Computed values

Calculations on the (110) face of zinc-blende gallium nitride (space group F-43m, no. 216) (film 4.8 angstroms in thickness) with PBEsol+D3 yield an electron affinity of 4.30 eV. In experiments on GaN (wurtzite, P63mc), the electron affinity is 4.1 eV (298 K).

With r2SCAN, we obtain for Sc2Al2SiO8 (space group C2/m, no. 12) a hole mass (harmonic mean over directions) of 1.900 m_e.

With SevenNet-l3i5 (machine-learned potential), we obtain for MnFe3 intermetallic (space group Cmmm, no. 65) a formation energy of -0.03 eV/atom.

With PBEsol, we obtain for the (001) face of lithium gallate (space group I4_1/amd, no. 141) (film 4.3 angstroms in thickness) an ionization potential of 5.78 eV.